Computed values

CCSD(T)//PBE0-D3(BJ) gives the gas-phase reaction Ti(C5Me5)F3 → Ti(C5Me5)F2 + F a bond strength as the dissociation enthalpy at T = 298 K of 539.8 kJ/mol.

transition-state theory on r2SCAN+rVV10 predicts that the reaction Ru(EtCp)2 → C14H17Ru* + H* (by C-H scission; Ru(EtCp)2 = bis(ethylcyclopentadienyl)ruthenium) at a full inhibitor layer of iodoethane (bound by EtI → C2H4* + I* + ½ H2; 2.5 per nm²) on bare Ru(0001) (1.57 nm² cell, gas at 10 Pa) (remark: not checked against measurements; assumes that the H is carried off; the inhibitors move aside, over an unknown barrier; with estimated vibrations) has a log10 of the site-normalized net reaction rate in s⁻¹ at 150 °C, with competing channels neglected of -2.6, a log10 of the site-normalized net reaction rate in s⁻¹ at 250 °C, with competing channels neglected of -2.4 and a log10 of the site-normalized net reaction rate in s⁻¹ at 350 °C, with competing channels neglected of -2.3.

DD-PBE0 on HSE06 geometries gives a vacancy of N in wurtzite GaN (space group P63mc) (charge 0, spin 1/2, about Cs symmetry, nucleus: Ga with 4 N at 1.94 to 1.95 Å, 5.57 Å from the atom with the most spin, mean of 4 alike) (remark: the isotropic part lacks core polarization) a Fermi contact term for ⁶⁹Ga of 52.2 MHz and a Ga-69 dipolar hyperfine constant A_dip (A∥ = A_iso + 2A_dip) of 2.00 MHz.

optB88-vdW//rev-vdW-DF2 gives the reaction CCCC* → 2 C2* on Si-terminated C54-TiSi2(111) (remark: not checked against measurements; the surface itself rearranges) a reaction energy relative to isolated adsorbed species, without coadsorbate interactions of 0.31 eV.

r²SCAN predicts that an O atom (bonded to 1 In and 2 Ga; 3.54 Å from the defect) at interstitial H (charge +1; as a hydroxyl; nearest metals Zn at 2.5 Å, Ga at 2.5 Å, In at 2.6 Å, In at 3.4 Å and In at 3.4 Å) in amorphous InGaZnO4 (remark: such values missed their lab check; a learned potential made the glass) has a ¹⁷O C_Q of -3.74 MHz and a quadrupolar asymmetry of 0.61.

HSE06 ΔSCF on r2SCAN+rVV10 geometries gives a surface O atom (bonded to H and Si, and to Hf of the adsorbate; donating an H bond to O; 0.1 Å above the adsorbate-free surface's top heavy atom) beside the adsorbed product of the step O-H* + HfCl4 → O-HfCl3* + HCl on OH-terminated α-quartz SiO2(0001) with 9.7 OH nm⁻² as geminal silanols (coverage 0.70 per nm²) (remark: its lab check passed, but had no case like this; the product may have lower forms) an O 1s BE (vs. E_vac of the adsorbate-free surface, one-point calibration to experiment) of 539.09 eV and an O 1s core-level shift with respect to the substrate line of 1.11 eV.

r2SCAN molecular dynamics predicts that a PKA on the Si sublattice of silicon nitride (β-Si3N4 structure, bonded to 4 N, 182-atom cell at 0 K, kicked about 3° off [10-10], 51° from pointing at a bonded neighbour, on a line that passes 1.1 Å from the Si atom 2.8 Å ahead, one trajectory after a recoil of 35.7 eV) has an E_kin of the PKA at 3.59 fs of 30.66 eV, an E_kin of the PKA at 5.06 fs of 27.23 eV, an E_kin of the PKA at 7.39 fs of 22.83 eV, an E_kin of the PKA at 10.83 fs of 17.69 eV, an E_kin of the PKA at 16.9 fs of 9.70 eV and an E_kin of the PKA at 24.93 fs of 5.14 eV.

r2SCAN+rVV10 predicts that substoichiometric polar Pca2_1 HfO2 with uncompensated oxygen vacancies occupying 1.56% of the O sublattice ((001) film at 0% biaxial strain, Hf32O63 cell, single domain, axis 1 the long one and 3 along the polarization as counted from fluorite) (remark: not checked against measurements) has an effective d33 of a film clamped by its substrate, along the film normal of -3.87 pm/V.

r2SCAN+rVV10 predicts that SiH2(NEt2)2 adsorbed on hydroxylated monoclinic HfO2(-111), with 2.3 terminal OH and 2.3 bridging OH per nm² (coverage 0.57 per nm², intact) has a net Bader charge of the adsorbate of 0.21 e and an E_vac(after adsorption) − E_vac(before adsorption) of -0.34 eV.

r2SCAN-D4//ωB97X-D3(BJ) gives the gas-phase dissociative electron attachment e⁻ + AlCl2(NEt2) → AlCl(NEt2)⁻ + Cl (remark: not checked against measurements) a thermochemical threshold at 0 K of 3.44 eV.

r2SCAN+rVV10 gives gallium- and vanadium-doped TiO2 anatase (1 Ga and 1 V in place of titanium in 8 formula units) (lowest arrangement found, stress-free, space group P-42m) (remark: not checked against measurements) an average distance from Ti to its bonded neighbors of 1.942 Å, a length of the shortest bond to any titanium atom of 1.911 Å, an ECoN(Ti) of 5.9, a maximum titanium offset with respect to its site in the ideal structure of 0.02 Å, an average distance from Ga to its bonded neighbors of 1.969 Å and a length of the shortest bond to any gallium atom of 1.937 Å.

transition-state theory on r2SCAN+rVV10 gives the ligand transfer F* + CCl4 → Cl* + CFCl3, which hands Cl to a top Ga atom (originally bonded to 3 F and 2 O) on fluorinated β-Ga2O3(010), θ(F) = 11.6 nm⁻² (1.37 nm² cell) (remark: this method missed its lab check on barriers; the saddle may be that of another motion; the surface is metastable, as it has a lower form) a log10 of the rate per empty site in s⁻¹ for gas-phase reactant at 1 Torr crossing the barrier at 150 °C of 3.6, a log10 of the rate per empty site in s⁻¹ for gas-phase reactant at 1 Torr crossing the barrier at 250 °C of 3.3, a log10 of the rate per empty site in s⁻¹ for gas-phase reactant at 1 Torr crossing the barrier at 350 °C of 3.1, a log10 of the rate coefficient in s⁻¹ for crossing the activation barrier from the adsorbed state, 150 °C of 7.7, a log10 of the rate coefficient in s⁻¹ for crossing the activation barrier from the adsorbed state, 250 °C of 8.7 and a log10 of the rate coefficient in s⁻¹ for crossing the activation barrier from the adsorbed state, 350 °C of 9.4.